Calculated properties

LDA gives a neutral H interstitial in CaCu6O8 (space group Fm-3m) (30-atom cell) an average DOS within approximately ±0.4 eV of the Fermi level of 0.453 states/eV per atom.

LDA predicts that Br substituting for Te in CoTe (space group P4/nmm) (1 in 16) has an average DOS within approximately ±0.4 eV of the Fermi level of 1.029 states/eV per atom.